Simulation summary

Compound & Space group & Functional & Result \\
\hline
Ti$_{4}$CN$_{3}$ & R$\bar{3}$m, rhombohedral & r²SCAN, with independent particles & thin-film extinction coefficient (k) at λ = 248 nm 1.71; refractive index n of the film at 248 nm 2.60 \\
Bi3SbTe2 & C2/c & r²SCAN+rVV10, for the best-conducting or the mean polarisation & lowest plasmon energy (best-conducting or mean polarization) 5.50 eV \\